Task: estimate the DFT (PBEsol) result for Bi2MnAlO6 [#123].
Answer: reflectance at 589 nm 24.29 %, refractive index at 589 nm 2.911, extinction coefficient at 589 nm 0.288, refractive index at 193 nm 1.995 and extinction coefficient at 193 nm 2.399

Task: estimate the DFT (PBEsol) result for Ca2VO4 [#55] (alternating spin-up and spin-down (010) planes).
Answer: volume 12 Å³ per atom

Task: estimate the DFT (PBEsol) result for RuCo4Ni3 [#47].
Answer: density of states within about 0.2 eV of the Fermi level 1.501 states/eV per atom, spin polarisation near the Fermi level -23.10 % and largest spin moment on one atom 1.616 μB

Q: What does MACE-MPA-0 (machine-learned potential) give for Pt6SiSb [#123]?
A: The formation energy is -0.2 eV per atom.

Q: What does rigid-ion Morse (force field) give for LiMgFeO3 [#44] (uniaxial strain ∥ [001]: +1.5%)?
A: The energy relative to the unstrained cell is 1.408 meV/atom and the uniaxial stress, positive in tension is 3.399 GPa.

Q: What does r2SCAN meta-GGA give for Ni3AgCu2Al2 [#160]?
A: The density of states within about 0.2 eV of the Fermi level is 0.511 states/eV per atom.

Task: estimate the optB88-vdW result for Ta3MoN2 [#156] (remark: doubtful: it includes the strain energy of another functional's geometry).
Answer: formation energy -0.7 eV per atom

Task: estimate the DFT (PBEsol) result for fergusonite yttrium orthoniobate [#15] (remark: doubtful).
Answer: mean electron effective mass 1.33 electron masses

Task: estimate the LDA+SOC result for Rb2PdH6 [#225] (-1% equibiaxial strain in (001)).
Answer: calculated smallest direct gap 3.099 eV

Task: estimate the optB86b-vdW result for V3Hf3GeSi2 [P-62m].
Answer: density of states within about 0.2 eV of the Fermi level 0.699 states/eV per atom

Task: estimate the LAK result for LuTaO4 [Cmc21] (+3% uniaxial strain along [001], other dimensions held).
Answer: mean electron effective mass 1.67 electron masses

Task: estimate the HSE06 hybrid DFT result for BaCaN4 [#5] (+1.5% shear deformation between [001] and [010]).
Answer: density of states within about 0.2 eV of the Fermi level 0.325 states/eV per atom

Task: estimate the r2SCAN meta-GGA result for LaB4C4 [#187].
Answer: lattice constant a 5.396 Å, lattice constant c 4.642 Å, density 3.266 g/cm³, mean distance to the nearest neighbour 1.687 Å, shortest distance from C to its first shell of neighbours 1.533 Å and longest distance from C to its first shell of neighbours 1.567 Å

Task: estimate the BEEF-vdW result for Sn2GeTe3 [C2/c].
Answer: volume 32 Å³ per atom

Q: What does PET-MAD-S 1.6+D3(BJ) (machine-learned potential) give for Cd2Zn4S3Se3 [#156]?
A: The elastic constant C44 is 18.76 GPa, the Poisson's ratio (Hill average) is 0.338, the longitudinal speed of sound in a polycrystal is 4.324 km/s, the transverse speed of sound in a polycrystal is 2.138 km/s and the elastic Debye temperature is 252.7 K.

Q: What does r²SCAN+D4 give for LiLa2AgO2Te2 [#115]?
A: The calculated band gap is 2.2 eV.

Task: estimate the DFT (PBEsol) result for Ba2SnBi2 [#36].
Answer: volume 38 Å³ per atom

Task: estimate the PET-OMat-S (machine-learned potential) result for Ag2CdSiSe2Te2 [#6].
Answer: shear modulus (Hill average) 14.04 GPa, Young's modulus (Hill average) 37.77 GPa, highest zone-centre vibration of the computed cell 375.8 cm⁻¹, energy relative to the Fmm2 order -0.416 meV/atom, Poisson's ratio (Hill average) 0.345 and longitudinal speed of sound in a polycrystal 3.303 km/s

Q: What does WC give for Ag2CuNTe4 [P-42c] (remark: doubtful: it includes the strain energy of another functional's geometry)?
A: The energy relative to the I-4 order is 5.044 meV/atom.

Task: estimate the DFT-LDA result for PtSiGe [#82].
Answer: calculated band gap 0.0 eV

Task: estimate the DFT-LDA result for CdGaSbS [#160].
Answer: calculated band gap 0.0 eV

Task: estimate the HSE06 hybrid DFT result for Sc2Se2Te [#71] (-0.5% equibiaxial strain in (001)).
Answer: calculated band gap 1.4 eV

Task: estimate the BEEF-vdW result for MgVRh4Ga2 [#123].
Answer: formation energy -0.6 eV per atom

Q: What does revM06 give for C6H10O6 [#5] (at 6 gigapascals)?
A: The calculated band gap is 7.8 eV.

Q: What does r2SCAN meta-GGA give for RbAgC2 [#131] (fixed CsAgC2 cell)?
A: The onset of strong absorption (10 per μm) is 3.252 eV, the reflectance at 589 nm is 9.973 %, the refractive index at 589 nm is 1.923, the extinction coefficient at 589 nm is 0.000, the refractive index at 193 nm is 1.550 and the extinction coefficient at 193 nm is 0.526.

Task: estimate the SevenNet-0 (machine-learned potential) result for BaAl2HfO6 [P4/mmm].
Answer: elastic constant C44 91.76 GPa, Poisson's ratio (Hill average) 0.302, longitudinal speed of sound in a polycrystal 6.775 km/s, transverse speed of sound in a polycrystal 3.607 km/s and elastic Debye temperature 543.4 K

Task: estimate the HSE06 hybrid DFT result for Nb2WTa5 [#44] (remark: doubtful: it includes the strain energy of another functional's geometry).
Answer: formation energy 0.0 eV per atom

Task: estimate the M06-2X result for β-dimagnesium silicate (+1.2% equibiaxial strain in (001)).
Answer: calculated smallest direct gap 9.795 eV
Experiment gives unstrained Mg2SiO4 (forsterite, Pnma) a band gap of 8.8 eV.

Task: estimate the PET-OMat-S (machine-learned potential) result for URhSi5 [#123].
Answer: formation energy -0.3 eV per atom

Task: estimate the HSE06 hybrid DFT result for La6Co2Ni [P-31m].
Answer: volume 32 Å³ per atom

Q: What does r2SCAN meta-GGA give for Mg2BeCd3Te6 [#156] ((0001) biaxial strain, ε∥ = -1.5%, ε⊥ = 0)?
A: The hole mass (harmonic mean over directions) is 0.345 m_e, the energy relative to the unstrained cell is 4.645 meV/atom and the mean in-plane stress, positive in tension is -1.460 GPa.

Q: What does r2SCAN meta-GGA give for Mg2Al6N [#225]?
A: The volume is 16 Å³ per atom.